First-principles data

With transition-state theory on optB88-vdW//r2SCAN+rVV10, we obtain for the reaction [I]* + HfCl4 → Cl* + [I]HfCl3* at a full inhibitor layer of iodoethane (bound by EtI → C2H5* + I*; 1.7 per nm²), less one molecule per cell, on amorphous HfO2 film surface with an areal OH density of 6.7/nm² (1.19 nm² supercell, gas pressure 10 Pa) (remark: not checked against measurements; one patch of a glass that a learned potential made; with estimated vibrations) a log10 of the rate constant of the reaction from the adsorbed state in s⁻¹ (250 °C) of -6.0.

With transition-state theory on HSE06-D3(BJ)//r2SCAN+rVV10, we obtain for the reaction N-H* + RuCpEt(CO)2 → N-RuEt(CO)2* + CpH (RuCpEt(CO)2 = dicarbonyl(cyclopentadienyl)(ethyl)ruthenium) at a full inhibitor layer of acetic acid (bound by AcOH + NH2* → C2H3O2* + NH3; 4.3 per nm²) on NH2/NH-terminated amorphous Si3N4 (4.3 NH2/nm², 4.3 NH/nm²) (1.16 nm² supercell, gas pressure 10 Pa) (remark: not checked against measurements; its edge-sharing tetrahedra may be unusually reactive; one patch of a glass that a learned potential made; the slab has a lower form; with estimated vibrations) a log10 of the rate constant of the reaction from the adsorbed state in s⁻¹ (250 °C) of -15.1.